Computed values

| Crystal | Space group | Case | Method | Remark | Result |
|---|---|---|---|---|---|
| PtAl2 | Fm-3m, No. 225 | (100) slab, outer planes as cut: Pt/Al2/Pt/Al2 at depths of 0.0/1.5/3.0/4.4 Å | RPBE//rev-vdW-DF2 | not checked against measurements | surface energy (at mid-range chemical potentials) 1.6 J/m2 |
| tetragonal P42/nmc phase of ZrO2 with Y (3.12% of cation sites) and Sc (3.12% of cation sites), charge-balanced by vacancies on 1.56% of the O sublattice | - | stress-free, one quasi-random Zr30YScO63 cell | HSE06 hybrid DFT | the same calculation in r2SCAN+rVV10 missed its lab check | mean static permittivity (at fixed strain) 47.8; lowest principal static permittivity (at fixed strain) 19.7; middle principal static permittivity (at fixed strain) 58.7; highest principal static permittivity (at fixed strain) 65.0 |
| gaseous Hf(CH3O)(MeCp)2(CH3) | - | - | PBE0-D3(BJ) | - | dipole moment 2.04 D; HOMO energy -6.30 eV; calculated HOMO-LUMO gap 6.01 eV; zero-point energy 790.4 kJ/mol; standard entropy at 298 K 582 J/(mol K) |
| amorphous InGaZnO4 (cooled at 270 K/ps) | - | O atom (bonded to 2 Ga and 1 Zn; 2.80 Å from the defect) at an O vacancy (charge +2; the missing O was bonded to 1 Ga and 2 Zn; nearest metals Zn at 2.2 Å, Zn at 2.4 Å, Ga at 2.5 Å, Ga at 2.7 Å and Ga at 2.7 Å) | r2SCAN meta-GGA | not checked against measurements; a learned potential made the glass; includes a lasting rearrangement of the glass; without the cell's charged background, about 0.2 eV higher per unit of positive charge; with the core hole its sign may differ | initial-state O 1s binding-energy shift (relative to its element's mean in the defect-free film) 0.40 eV; initial-state O 1s binding-energy shift (relative to the same atom without the defect) 0.69 eV |
| the gas-phase ligand exchange MoO2Br2 + AlCl3 → MoO2BrCl + AlBrCl2 | - | - | collision-limit rate theory on r2SCAN-D4//ωB97X-D3(BJ) | not checked against measurements; no saddle was found, and the real rate may be far lower | log10 of an upper bound on the rate constant in cm³ molecule⁻¹ s⁻¹ (100 °C, high-pressure limit) -10.0; log10 of an upper bound on the rate constant in cm³ molecule⁻¹ s⁻¹ (200 °C, high-pressure limit) -9.8; log10 of an upper bound on the rate constant in cm³ molecule⁻¹ s⁻¹ (300 °C, high-pressure limit) -9.7; log10 of an upper bound on the rate constant in cm³ molecule⁻¹ s⁻¹ (400 °C, high-pressure limit) -9.7 |
| methylated amorphous SiO2 (a model of SiOCH), with 2.8 Si-CH3 and 1.4 OH per nm² | - | reaction EtSH → SEt* + H* (by S-H scission, opening one of the surface's Si-O bonds; EtSH = ethanethiol), 1.45 nm² cell, gas at 10 Pa | transition-state theory on HSE06-D3(BJ)//r2SCAN+rVV10 | r2SCAN+rVV10 missed its lab check on sticking probabilities; one patch of a glass that a learned potential made; the product can fall back, so it assumes a further step that takes 1 s; the slab may have a lower form | log10 of the net rate per site in s⁻¹, ignoring competing reactions (150 °C) -10.6; log10 of the net rate per site in s⁻¹, ignoring competing reactions (250 °C) -10.6; log10 of the net rate per site in s⁻¹, ignoring competing reactions (350 °C) -11.1; log10 of the net rate per site in s⁻¹, ignoring competing reactions (450 °C) -11.4 |
| formation of MoH(O)(SiH3O)Br2 from MoO2Br2 and SiH4 via gas-phase addition | - | - | transition-state theory with Eckart tunneling on r2SCAN-D4//ωB97X-D3(BJ) | not checked against measurements; may be far slower at low pressure | log10 of the rate constant in cm³ molecule⁻¹ s⁻¹ (100 °C, high-pressure limit) -24.8; log10 of the rate constant in cm³ molecule⁻¹ s⁻¹ (200 °C, high-pressure limit) -22.4; log10 of the rate constant in cm³ molecule⁻¹ s⁻¹ (300 °C, high-pressure limit) -20.8; log10 of the rate constant in cm³ molecule⁻¹ s⁻¹ (400 °C, high-pressure limit) -19.6 |
| adsorbed MoOCl4 on Mo(110) with preadsorbed CH3 at 7.1 per nm² | - | 1.12 nm² cell | RPBE//rev-vdW-DF2 | the same calculation in rev-vdW-DF2 missed its lab check on clean surfaces; the layer rearranges into a higher form than its reference, and a lower one may exist; an adsorbed state may be short-lived; it may split as it lands | change in adsorption energy from the clean surface (positive if weaker) 3.92 eV |
| layered hexagonal phase of AlN containing calcium at 8.33% and zirconium at 8.33% of the cation sites, constrained to stay flat | - | stress-free, one quasi-random Al40Ca4Zr4N48 cell | DFT (PBEsol) | not checked against measurements | lattice constant a 3.391 Å; lattice constant c 4.293 Å |
| a free-standing (211) film of 2 cation layers cut from antipolar orthorhombic (Pbca) HfO2 | - | indexed on a 10.0 × 5.2 × 5.0 Å cell, bare | r2SCAN+rVV10 | not checked against measurements; the k-mesh can miss a band edge | ionisation energy (mean of both faces) 6.93 eV; electron affinity (mean of both faces) 2.62 eV; calculated band gap (counting any surface states) 4.3 eV |
| amorphous In-Ga-Zn-O (In:Ga:Zn = 10:1:1) | - | O atom (neighbours In at 2.07 Å (which has 5 O), In at 2.10 Å (6 O), In at 2.10 Å (6 O)), defect-free, quenched sample 2, 1 eV broadening, energy scale calibrated to ZnO's measured peak | LAK with a full core hole on r2SCAN geometries | such values missed their lab check; a learned potential made the glass | onset of the O K-edge absorption (where the cross-section reaches 0.25 Mb) 531.40 eV; centroid of the O K-edge absorption (over 528 to 548 eV) 537.94 eV; peak energy of the O K-edge absorption (1st of 2 peaks) 533.5 eV; peak energy of the O K-edge absorption (2nd of 2 peaks) 538.9 eV |
| vapor-phase exchange reaction of Al(CH3)2Cl with SiH3N(CH3)2 yielding Al(N(CH3)2)(CH3)Cl and SiH3CH3 | - | - | transition-state theory with Eckart tunneling on CCSD(T)//ωB97X-D3(BJ) | not checked against measurements; overstated, as the saddle lies below the reactants | log10 of the rate constant in cm³ molecule⁻¹ s⁻¹ (100 °C, high-pressure limit) -18.6; log10 of the rate constant in cm³ molecule⁻¹ s⁻¹ (200 °C, high-pressure limit) -18.2; log10 of the rate constant in cm³ molecule⁻¹ s⁻¹ (300 °C, high-pressure limit) -17.8; log10 of the rate constant in cm³ molecule⁻¹ s⁻¹ (400 °C, high-pressure limit) -17.6 |
| gaseous VMe | - | name: methylvanadium | ωB97M-V//ωB97X-D3(BJ) | - | V 4s share of the orbital emptied by vertical ionization 70 %; V 3d share of the orbital emptied by vertical ionization 26 %; root-mean-square radius of the orbital emptied by vertical ionization 1.8 Å |
| amorphous Zr2Al2O7 | - | reaction Zr-O + H2O → Zr-OH + H-O of one molecule with one Zr-O bond, at one 2.18 Å bond picked for a low transition state, with the attacked Zr bonded to 6 O, and the leaving O to 3 Zr at angles of 104° and 133° to the bond | rev-vdW-DF2 on r2SCAN+rVV10 geometries | the same calculation in r2SCAN+rVV10 missed its lab check on reaction energies; a learned potential made the glass; other bonds change too; the search is unsure in glasses with a metal; the attacked bond doesn't fully break | reaction energy (from the free gas and the empty glass, negative if favourable) -0.24 eV |
| SiCl3 adsorbed on Si-terminated TiSi(210) (axes b < c < a) | - | - | rev-vdW-DF2 | - | shortest bond from adsorbate Cl to surface Ti 2.53 Å; shortest bond from adsorbate Si to surface Ti 2.49 Å; longest Cl-Si bond length within the adsorbate 2.28 Å |
| SiCl3N(C(CH3)(NCH3))(CH3) adsorbed on Ru/Si-terminated CsCl-type RuSi(110) | - | - | r2SCAN+rVV10//rev-vdW-DF2 | the same calculation in rev-vdW-DF2 missed its lab check; an adsorbed state has a lower form, perhaps behind a barrier; a lower, chelated state may have been missed | adsorption energy (negative if bound) -0.81 eV; formation energy (against CH4(g), NH3(g), SiH4(g), HCl(g) and H2(g)) 1.12 eV |